Si on Se's site in free-standing monolayer 1T-ZrSe2 by HSE06 hybrid DFT (remark: depends on the cell's size; a charge is only barely stable; such values missed their lab check) → charge-state transition level (0/-2) referenced to the VBM 1.07 eV, charge-state transition level (0/-2) under the CBM 0.13 eV, vacuum-aligned ε(0/-2) -5.11 eV
HfO2 (space group Pca21), Sr on Hf's site, net spin 1 μB at charge -1 and 0 μB at charge -2 by HISS (remark: one charge is never the lowest (negative U); this method missed its lab check) → charge-state transition level (-1/-2) referenced to the VBM 1.56 eV, charge-state transition level (-1/-2) under the CBM 5.41 eV
B1 PbS, As atom occupying a S lattice site by r²SCAN+rVV10 with HSE06 band edges + a hydrogenic model with r²SCAN's band mass (remark: spin-orbit coupling matters here, and is left out; this method missed its lab check) → charge-state transition level (0/-1) referenced to the VBM 0.00 eV, charge-state transition level (0/-1) under the CBM 0.80 eV
zinc-blende ZnS (space group F-43m), interstitial Ti by G0W0 from r²SCAN + r²SCAN relaxation energies (remark: a lower state may be missing; less sure for a partly filled d or f shell; an unsure finite-size correction; the host's gap may be too narrow; not converged with the cell's size; not checked against measurements) → charge-state transition level (+4/+3) referenced to the VBM 0.61 eV
4H-SiC, Re atom occupying a Si lattice site, in its lowest form at each charge by DD-r²SCAN (remark: its two charges lie on unlike sites or axes; not checked against measurements) → charge-state transition level (+1/0) referenced to the VBM 2.15 eV, rate of change with pressure of E$_T$ − E$_V$ for the (+1/0) level 5 meV/GPa, pressure derivative of the (+1/0) level depth below the conduction-band minimum -2 meV/GPa
cubic BAs (space group F-43m), Cr on B's site, net spin 3 μB at charge 0 and 4 μB at charge -1 by HISS (remark: this method missed its lab check) → charge-state transition level (0/-1) referenced to the VBM 1.18 eV, charge-state transition level (0/-1) under the CBM 0.97 eV
Si2CN4 (space group Aea2), Ir on Si's site by r²SCAN with HSE06 band edges (remark: spin-orbit coupling matters here, and is left out; less sure for a partly filled d or f shell; a charge may not be stable; the carriers may be the host's own; the host's gap may be too narrow) → charge-state transition level (+2/+1) referenced to the VBM 0.20 eV, charge-state transition level (+2/+1) under the CBM 5.57 eV
β-Ga$_2$O$_3$, Si atom occupying an O lattice site, on the 4i site with 3 Ga neighbours at a mean 1.87 Å by HSE06 hybrid DFT (remark: an unsure finite-size correction; the host's gap may be too narrow) → charge-state transition level (+6/+4) referenced to the VBM 2.27 eV, charge-state transition level (+6/+4) under the CBM 1.94 eV
HfZrO4 (space group Pc), Sc on Hf's site next to a vacancy of O, on the O site with 2 Hf + 1 Zr neighbours at a mean 2.11 Å, net spin 1 μB at charge 0 and 0 μB at charge -1, in a metastable form at charge -1 by r2SCAN meta-GGA (remark: this method missed its lab check) → charge-state transition level (0/-1) referenced to the VBM 3.69 eV, charge-state transition level (0/-1) under the CBM 0.78 eV
ScAl7N8 (space group Cm), Re on Al's site, an ordered alloy, on the 2a site with 4 N neighbours at a mean 1.91 Å by DD-RSH-CAM (remark: spin-orbit coupling matters here, and is left out; less sure for a partly filled d or f shell; a charge may not be stable) → charge-state transition level (-2/-3) referenced to the VBM 5.91 eV, charge-state transition level (-2/-3) under the CBM 0.09 eV
alpha-quartz SiO$_2$, pair made of the O self-interstitial and a Zr atom occupying a Si lattice site, net spin 1 μB at charge +1 and 0 μB at charge 0 by DD-r²SCAN (remark: it has rearranged away from the named sites) → charge-state transition level (+1/0) referenced to the VBM 3.33 eV, charge-state transition level (+1/0) under the CBM 7.25 eV
ZnO, Pd atom occupying a Zn lattice site, in its lowest form at each charge by HSE06 hybrid DFT (remark: not checked against measurements) → charge-state transition level (0/-1) referenced to the VBM 2.45 eV, rate of change with pressure of E$_T$ − E$_V$ for the (0/-1) level 4 meV/GPa, pressure derivative of the (0/-1) level depth below the conduction-band minimum 12 meV/GPa
alpha-quartz GeO$_2$ (space group P3$_1$21), Se atom occupying an O lattice site by DD-RSH-CAM (remark: the host's gap may be too wide) → charge-state transition level (+3/+2) referenced to the VBM 2.74 eV, charge-state transition level (+3/+2) under the CBM 5.63 eV, charge-state transition level (+2/+1) referenced to the VBM 3.12 eV, charge-state transition level (+2/+1) under the CBM 5.25 eV, charge-state transition level (+1/0) referenced to the VBM 3.65 eV, charge-state transition level (+1/0) under the CBM 4.73 eV
rhombohedral BaTiO$_3$ (space group R3m), Mo in an interstitial position by r²SCAN with HSE06 band edges (remark: a lower state may be missing; less sure for a partly filled d or f shell; an unsure finite-size correction; the host's gap is unsure; the guest may have taken a host atom's site) → charge-state transition level (+6/+5) referenced to the VBM 2.10 eV, charge-state transition level (+6/+5) under the CBM 1.86 eV, charge-state transition level (+5/+4) referenced to the VBM 2.35 eV, charge-state transition level (+5/+4) under the CBM 1.61 eV
cubic diamond (C), Be-vacancy complex, net spin 1 μB at charge +1 and 0 μB at charge 0 by HSE06 hybrid DFT → charge-state transition level (+1/0) referenced to the VBM 0.05 eV, charge-state transition level (+1/0) under the CBM 5.24 eV
B-Nb$_2$O$_5$ (space group C2/c), Pt in an interstitial position by r²SCAN with HSE06 band edges (remark: a lower state may be missing; spin-orbit coupling matters here, and is left out; less sure for a partly filled d or f shell; an unsure finite-size correction; the carriers may be the host's own; a charge may not be stable; the host's gap is unsure) → charge-state transition level (+6/+5) referenced to the VBM 0.48 eV, charge-state transition level (+6/+5) under the CBM 3.58 eV
AlN, O atom occupying a N lattice site, net spin 1 μB at charge 0 and 0 μB at charge -1 by r2SCAN meta-GGA (remark: one charge is never the lowest (negative U); this method missed its lab check) → charge-state transition level (0/-1) referenced to the VBM 4.52 eV, charge-state transition level (0/-1) under the CBM 0.39 eV
paratellurite (TeO$_2$), Pt atom occupying a Te lattice site by G0W0 from r²SCAN + r²SCAN relaxation energies (remark: not converged with the cell's size; spin-orbit coupling matters here, and is left out; less sure for a partly filled d or f shell; the carriers may be the host's own; a charge may not be stable; the host's gap may be too narrow; not checked against measurements) → charge-state transition level (-2/-4) referenced to the VBM 3.68 eV
GaAlSb$_2$ (space group P$\bar{4}$m2), K atom occupying an Al lattice site, an ordered alloy by r²SCAN+rVV10 with HSE06 band edges (remark: spin-orbit coupling matters here, and is left out) → charge-state transition level (-1/-2) referenced to the VBM 0.46 eV, charge-state transition level (-1/-2) under the CBM 0.63 eV
α-Al$_2$O$_3$ (space group R$\bar{3}$c), pair made of a Ga atom occupying an Al lattice site and a Cl atom occupying an O lattice site, in its lowest form at each charge by DD-r²SCAN (remark: not checked against measurements) → charge-state transition level (+1/-1) referenced to the VBM 8.10 eV, rate of change with pressure of E$_T$ − E$_V$ for the (+1/-1) level 33 meV/GPa, pressure derivative of the (+1/-1) level depth below the conduction-band minimum 17 meV/GPa
bixbyite In$_2$O$_3$, pair made of the In vacancy and a Mg atom occupying an In lattice site, in its lowest form at each charge by DD-r²SCAN (remark: the pair may not be bound; its two charges lie on unlike sites or axes; not checked against measurements) → charge-state transition level (-1/-3) referenced to the VBM 2.91 eV, rate of change with pressure of E$_T$ − E$_V$ for the (-1/-3) level 21 meV/GPa, pressure derivative of the (-1/-3) level depth below the conduction-band minimum 14 meV/GPa
rutile TiO$_2$, Fe atom occupying a Ti lattice site, net spin 4 μB at charge +2 and 3 μB at charge +1 by HSE06 hybrid DFT (remark: one charge is never the lowest (negative U); the spin is unsure; depends on the cell's size; the host itself traps this carrier about as well) → charge-state transition level (+2/+1) referenced to the VBM 0.39 eV, charge-state transition level (+2/+1) under the CBM 3.03 eV
CO-for-Se substitution in a free-standing octahedral (1T) PtSe$_2$ monolayer by rev-vdW-DF2 (remark: an unsure charge correction; such values missed their lab check) → charge-state transition level (+2/+1) referenced to the VBM -0.74 eV, charge-state transition level (+2/+1) under the CBM 2.05 eV, vacuum-aligned ε(+2/+1) -6.61 eV
MgO, pair made of a F atom occupying an O lattice site and an Al atom occupying a Mg lattice site, in its lowest form at each charge by r2SCAN meta-GGA (remark: the pair may not be bound; not checked against measurements) → charge-state transition level (+2/0) referenced to the VBM 5.20 eV, rate of change with pressure of E$_T$ − E$_V$ for the (+2/0) level 27 meV/GPa, pressure derivative of the (+2/0) level depth below the conduction-band minimum 34 meV/GPa
Si, pair made of a substitutional Te impurity and a substitutional Pt impurity, net spin 1 μB at charge +1 and 0 μB at charge 0 by DD-r²SCAN (remark: the spin is unsure) → charge-state transition level (+1/0) referenced to the VBM 0.62 eV, charge-state transition level (+1/0) under the CBM 0.52 eV
CdTe, Pd atom occupying a Cd lattice site, net spin 2 μB at charge 0 and 1 μB at charge -1 by HISS (remark: this method missed its lab check) → charge-state transition level (0/-1) referenced to the VBM 0.75 eV, charge-state transition level (0/-1) under the CBM 1.10 eV
zircon (ZrSiO$_4$), Fe atom occupying a Si lattice site by HSE06 hybrid DFT (remark: less sure for a partly filled d or f shell; a charge may not be stable; the host's gap may be too narrow; this method missed its lab check) → charge-state transition level (+2/+1) referenced to the VBM 0.17 eV, charge-state transition level (+2/+1) under the CBM 6.29 eV
substitutional P on the Cl site in freestanding BiOCl monolayer by rev-vdW-DF2 (remark: depends on the cell's size; the same atoms are lower as another defect; one charge is never the lowest in HSE06 (negative U); such values missed their lab check) → charge-state transition level (+1/0) referenced to the VBM 1.45 eV, charge-state transition level (+1/0) under the CBM 1.31 eV, vacuum-aligned ε(+1/0) -6.21 eV
rock-salt PbSe (space group Fm$\bar{3}$m), Ta atom occupying a Pb lattice site by r²SCAN+rVV10 with HSE06 band edges + a hydrogenic model with r²SCAN's band mass (remark: spin-orbit coupling matters here, and is left out; less sure for a partly filled d or f shell; this method missed its lab check) → charge-state transition level (+3/+2) referenced to the VBM 0.71 eV, charge-state transition level (+3/+2) under the CBM 0.01 eV, charge-state transition level (+2/+1) referenced to the VBM 0.72 eV, charge-state transition level (+2/+1) under the CBM 0.00 eV, charge-state transition level (+1/0) referenced to the VBM 0.72 eV, charge-state transition level (+1/0) under the CBM 0.00 eV
zinc-blende AlAs (space group F-43m), interstitial H, net spin 0 μB at charge +1 and 1 μB at charge 0 by r2SCAN meta-GGA (remark: one charge is never the lowest (negative U); this method missed its lab check) → charge-state transition level (+1/0) referenced to the VBM 1.31 eV, charge-state transition level (+1/0) under the CBM 0.50 eV
Si_Mo defect in a free-standing 2H-MoS$_2$ monolayer by HSE06 hybrid DFT (remark: a charge is only barely stable; such values missed their lab check) → charge-state transition level (+1/0) referenced to the VBM 0.13 eV, charge-state transition level (+1/0) under the CBM 2.10 eV, vacuum-aligned ε(+1/0) -6.25 eV
hafnon (HfSiO$_4$), pair made of antisite Si on the Hf sublattice and a La atom occupying a Hf lattice site, in its lowest form at each charge by r2SCAN meta-GGA (remark: the pair may not be bound; not checked against measurements) → charge-state transition level (-2/-3) referenced to the VBM 5.18 eV, rate of change with pressure of E$_T$ − E$_V$ for the (-2/-3) level 53 meV/GPa, pressure derivative of the (-2/-3) level depth below the conduction-band minimum -28 meV/GPa